CaH4P2O8 in P-1 | DFT (r2SCAN) | Pugh ratio (K/G) 1.72 | speed of sound (longitudinal) 5.84 km/s | shear sound velocity 3.34 km/s | average sound velocity 3.71 km/s | θ_Debye 513 K | κL,min 1.5 W/mK
SmCo4B in P6/mmm | DFT (r2SCAN) (remark: metallic, and in good metals electrons carry most of the heat) | Pugh ratio (K/G) 2.17 | speed of sound (longitudinal) 5.46 km/s | shear sound velocity 2.92 km/s | average sound velocity 3.26 km/s | θ_Debye 418 K | κL,min 1.2 W/mK
GaTeF in Pnnm | r2SCAN+rVV10 | Pugh ratio (K/G) 1.68 | speed of sound (longitudinal) 3.09 km/s | shear sound velocity 1.78 km/s | average sound velocity 1.98 km/s | θ_Debye 208 K | κL,min 0.46 W/mK
CsEr2Ag3Te5 in Cmcm | r2SCAN+rVV10 | Pugh ratio (K/G) 2.00 | speed of sound (longitudinal) 3.05 km/s | shear sound velocity 1.67 km/s | average sound velocity 1.87 km/s | θ_Debye 178 K | κL,min 0.36 W/mK
NbCr4Al in F-43m | DFT (r2SCAN) (remark: metallic, and in good metals electrons carry most of the heat) | Pugh ratio (K/G) 2.24 | speed of sound (longitudinal) 7.17 km/s | shear sound velocity 3.80 km/s | average sound velocity 4.24 km/s | θ_Debye 535 K | κL,min 1.5 W/mK
CsLa2AgS4 in Cmcm | r2SCAN+rVV10 | Pugh ratio (K/G) 2.03 | speed of sound (longitudinal) 4.13 km/s | shear sound velocity 2.25 km/s | average sound velocity 2.51 km/s | θ_Debye 246 K | κL,min 0.52 W/mK
ZnGaAlSe4 in I-4 | DFT (r2SCAN) | Pugh ratio (K/G) 1.62 | speed of sound (longitudinal) 4.18 km/s | shear sound velocity 2.43 km/s | average sound velocity 2.70 km/s | θ_Debye 278 K | κL,min 0.60 W/mK
SrHfV2O8 in C2/m | DFT (r2SCAN) | Pugh ratio (K/G) 1.77 | speed of sound (longitudinal) 4.76 km/s | shear sound velocity 2.71 km/s | average sound velocity 3.01 km/s | θ_Debye 361 K | κL,min 0.92 W/mK